{"compound": "Ca2Pt6Si3", "space_group": "P31m", "system": "arsenic replacing silicon, 1 in 9", "method": "PBEsol", "electronic DOS in a window of about ±0.4 eV centered on the Fermi energy [states/eV per atom]": 0.407}
{"compound": "Ti9ZnIn2", "space_group": "P4/mmm", "system": "neutral zinc on the titanium site (site 2 of 4), 24-atom cell", "method": "HSE12s", "electronic DOS in a window of about ±0.4 eV centered on the Fermi energy [states/eV per atom]": 0.878}